L12 PdCu3 (Pm-3m), (311) surface, 5.5 Å film by r2SCAN+SOC => electron work function 4.55 eV
InNiY (10-10) (P-62m), t_film = 12.7 Å by WC => electron work function 2.85 eV
MoNb5 (010) (Cmmm), t_film = 13.7 Å by PBEsol => electron work function 4.60 eV
Rb2Li2PbO4 (C2/m), (010) surface, 5.1 Å film by PBEsol => electron work function 3.68 eV
Ga2Mg5Ba (010) (Immm), t_film = 12.2 Å by LDA => electron work function 3.38 eV
Al3CrLa2 (10-10) (P63/mmc), t_film = 14.8 Å by PBEsol => electron work function 2.89 eV
AlIn2Zr3 (110) (P4/mmm), t_film = 6.5 Å by PBEsol => electron work function 3.87 eV
Sc2O (11-20) (P-3m1), t_film = 4.8 Å by HSE06 => electron work function 3.05 eV
CuPt3Y2 (10-10) (P63/mmc), t_film = 14.1 Å by optB88-vdW => electron work function 3.67 eV
PdPt2Ca4 (10-11) (R-3m), t_film = 8.3 Å by MS1 => electron work function 2.42 eV
Fe2NiGa (I4/mmm), (100) surface, 6.9 Å film by LDA => electron work function 4.50 eV
MoAlSb (I4mm), (100) surface, 8.6 Å film by PBEsol => electron work function 4.43 eV
Zr3CoBi (P21/m), (001) surface, 13.9 Å film by AM05 => electron work function 2.86 eV
GaPtBa2 (11-20) (R3m), t_film = 4.5 Å by r²SCAN => electron work function 2.34 eV
Ru2Si, (010) film, approx. thickness 8 Å, W instead of the outermost Ru by vdW-DF2 => electron work function 4.99 eV
Hf2MoRu (P4/mmm), (110) surface, 9.1 Å film by HSEsol => electron work function 4.38 eV
Ti2Zr2HfN5 (010) (Immm), t_film = 8.9 Å by SCAN+rVV10 => electron work function 2.36 eV
La2SnO (P4/nmm), (001) surface, 9.2 Å film by PBEsol => electron work function 3.25 eV
Pd2PuSi2 (100) (I4/mmm), t_film = 8.1 Å by PBEsol (remark: not the ground state) => electron work function 4.08 eV
cuprous oxide (Cu2O) (P43212), (101) face, t_film = 3.5 Å by PBEsol => electron work function 4.95 eV; vs measured: Cu2O (Pn-3m): work function = 5.3 eV
AlB2-type titanium diboride (10-11), t_film = 6.1 Å by PBEsol => electron work function 4.53 eV; vs measured: TiB2 (P6/mmm): work function = 3.95 eV (Richardson constant 35 A/cm2/K2, thermionic emission)
InSbTe4 (010) (C2/m), t_film = 8.6 Å by r²SCAN => electron work function 4.98 eV
GaNiSc2 (110) (P4/mmm), t_film = 9.1 Å by HSE06 => electron work function 3.72 eV
FeB2 (P63/mmc), (10-10) surface, 7.2 Å film by optPBE-vdW => electron work function 4.78 eV
Ru2HfGe (110) (Fm-3m), t_film = 4.4 Å by HSE06 => electron work function 4.13 eV
Zn5Au (010) (P21/m), t_film = 16.0 Å by r2SCAN+D3(BJ) => electron work function 4.17 eV
ZnCu2AuY4 (10-10) (R-3m), t_film = 4.3 Å by HSE06 => electron work function 3.06 eV
AlCu2PtSc4 (11-20) (R-3m), t_film = 4.6 Å by PBEsol => electron work function 3.44 eV
Cr2ScYO8 (100) (I-4m2), t_film = 6.9 Å by PBEsol => electron work function 5.03 eV
Sc3RhGa2 (P4/mmm), (110) surface, 7.0 Å film by r²SCAN => electron work function 3.92 eV
Ti2CSb (11-20) (R-3m), t_film = 4.8 Å by rev-vdW-DF2 => electron work function 4.23 eV
CuAuPtTi (100) (I-4m2), t_film = 5.8 Å by MGGAC => electron work function 4.88 eV